| crystal | case | theory | smallest bonded Ge–Ge distance [Å] | maximum Ge–Ge bond length [Å] | d(Ge–C_ads) [Å] |
|---|---|---|---|---|---|
| bare Ge(100), with buckled dimers (p(2×2)) | surface Ge atom (bonded to 3 Ge, and to C of the adsorbate; 0.5 Å below the adsorbate-free surface's top heavy atom; one of 2 alike) beside intact adsorbed C2H4, coverage 0.78 per nm² | r2SCAN+rVV10 | 2.45 | 2.46 | 2.03 |